First-principles data

crystal, symmetry, case, method, surface energy σ [J/m^2]
Cu4Si(1 1 0) surface, I4/m, "terminated by half a layer of Si, with Cu beneath", DFT (r2SCAN), 1.6
Y2CoB10(0 1 0) surface, Pbam, "B-terminated, with B and Y beneath", DFT (r2SCAN), 2.8
YBO2Te(1 0 0) surface, Cmc2_1, "YBO2Te-terminated, with YBO2Te beneath", DFT (r2SCAN), 0.4
BaYAuTeSe2(0 0 1) surface, Cmcm, "terminated by half a layer of BaAuTe, with Se beneath", r2SCAN+rVV10, 0.6
YSi(1 0 0) surface, P2_1/m, "terminated by half a layer of Si, with Y, YSi, Y, Si, Si, Y, half a layer of Si and Y2Si beneath", DFT (r2SCAN), 1.3
BaAg2CuV2O8(0 0 1) surface, P-1, "terminated by half a layer of Cu, with O, O, Ag, O, V, O and Ba beneath", DFT (r2SCAN), 0.6
orthorhombic-I HfO2, Pbca, "(121) surface, ending in O over 4 O", DFT (r2SCAN), 1.4
Na2H4Te2O7(0 1 0) surface, P-1, "H-terminated, with H, O, HO and H beneath", DFT (r2SCAN), 0.3
Ni2CuAl, P4/mmm, "(111) surface, ending in Ni2CuAl over Ni2CuAl", DFT (r2SCAN), 2.0
Sr3Bi2O(0 2 1) surface, Cmcm, "O-terminated, with Sr beneath", r2SCAN+rVV10, 0.7
HoPt2, Fd-3m, "(110) surface, ending in half a plane of Pt over HoPt", DFT (r2SCAN), 1.5
Dy2Cu(SO4)2(TeO3)2(0 1 0) surface, P-1, "O-terminated, with O and Te beneath", DFT (r2SCAN), 0.4
Ba2Ir3O9(1 0 0) surface, I23, "terminated by half a layer of Ba, with half a layer of O, half a layer of O, half a layer of Ba and IrO2 beneath", DFT (r2SCAN), 1.0
ZrSiSe(0 0 1) surface, P4/nmm, "Se-terminated, with Zr beneath", DFT (r2SCAN), 0.1
Bi2GaO5(0 0 1) surface, C2/c, "Ga-terminated, with O beneath", DFT (r2SCAN), 0.6
GeO, Pca21, "(120) surface, ending in Ge over O", r2SCAN+rVV10, 0.4